DFT results

[r²SCAN+SOC] RhScLaSi2 [I-4m2], Sn dopant on a Si site, 1/10 substitution: substitution energy E_sub = 0.56 eV
[MACE-MPA-0 (machine-learned potential)] Heusler Co2MnGe, Ni dopant on a Ge site, 1/8 substitution: substitution energy E_sub = 1.52 eV
[HSE06] tetragonal NaBH4 [P4_2/nmc], Ga dopant on a B site, 1/8 substitution (remark: doubtful: it includes the strain energy of another functional's geometry): substitution energy E_sub = 1.76 eV
[r²SCAN+SOC] V3B2 [P4/mbm], Ag dopant on a vanadium site (6-fold site), 1/18 substitution: substitution energy E_sub = 4.98 eV
[PET-MAD-S 1.6+D3(BJ) (machine-learned potential)] SnIn2MgAs4 [I-42m], Ga dopant on a Mg site, 1/4 substitution: substitution energy E_sub = 0.60 eV
[PET-OMat-S (machine-learned potential)] Sn3Cu4AuLa2 [C222], Li dopant on a Cu site (site 1 of 3), 1/12 substitution: substitution energy E_sub = -0.29 eV
[r2SCAN] monoclinic TiBa2O4, Se dopant on a Ti site, 1/4 substitution: substitution energy E_sub = 8.13 eV
[vdW-DF-C09] Mg3IrO6 [R-3], Os substituting for Ir (site 2 of 2), 1 in 4 (remark: not the ground state; doubtful: it includes the strain energy of another functional's geometry): substitution energy E_sub = -1.86 eV
[HSE06] Ga4Zn3ScLa2 [C222], Sn dopant on a Zn site (4-fold site), 1/9 substitution: substitution energy E_sub = -0.51 eV
[PBEsol] ZnRhFeTa [F-43m], W dopant on a Ta site, 1/8 substitution: substitution energy E_sub = 1.27 eV
[PBEsol] ZnHg4SeTe4 [I-4], Ga dopant on a Hg site, 1/12 substitution: substitution energy E_sub = 0.16 eV
[LDA] Sn3GeSi6 [Cm], P dopant on a Si site (site 3 of 6), 1/18 substitution (remark: doubtful: it includes the strain energy of another functional's geometry): substitution energy E_sub = 0.36 eV
[r2SCAN] Rh9WSc2 [P4/mmm], Nb dopant on a W site, 1/4 substitution: substitution energy E_sub = -1.07 eV
[r2SCAN] Al6Cu3Co [P3m1], Hg dopant on an Al site (site 6 of 6), 1/18 substitution (remark: doubtful): substitution energy E_sub = 1.09 eV
[LDA] Mg3Ru3Ga2B [P31m], Hg substituting for Ga, 1 in 6 (remark: doubtful: it includes the strain energy of another functional's geometry): substitution energy E_sub = 0.99 eV
[r2SCAN] AgZn2InTe4 [I-42m], Pb substituting for In, 1 in 4: substitution energy E_sub = 1.13 eV